[r2SCAN] InGeTe3 in #148: formation energy = -0.28 eV/atom
[r2SCAN] Ca3Pd4As4(001) slab in #47: work function = 2.79 eV
[HSE06] Pb4Zr3TeO13 in R3m: calculated least direct gap = 3.37 eV
[r2SCAN] CdAlPSe in #160: magnetic moment = 0.00 μB/atom
[the study of a defect (r2SCAN+rVV10, against HSE06's band edges)] Sr2Bi2Se5 in #164, arsenic at an interstitial site (As_{i}): defect's formation energy in mid-gap, under the growth that favours it = 1.39 eV, interstitial's formation energy in mid-gap, from its element = 1.39 eV
[r2SCAN] Zr6P2O in #12, helium at an interstitial site (He_{i}): change of the cell's net moment with one He atom added = 0.00 μB
[r2SCAN+U] Sr7PbW16O48 in #12 (remark: the magnetic order is undecided): largest atomic moment = 0.45 μB, magnetisation = 0.18 T, lead of parallel spins over the best other order = 0.0 meV per magnetic atom
[HSE06] SrSi2O5 in #64: calculated least direct gap = 6.23 eV
[r2SCAN] SrAu5Zn in #44: volume = 19.7 Å³/atom
[r2SCAN+rVV10] Pr3Si2S8Cl in C2/c: formation energy = -1.80 eV/atom
[DD-RSH-CAM] dicalcium germanate in #74: calculated band gap by DD-RSH-CAM = 6.78 eV
[r2SCAN+rVV10] Bi2NiO6 in #150: formation energy = -1.07 eV/atom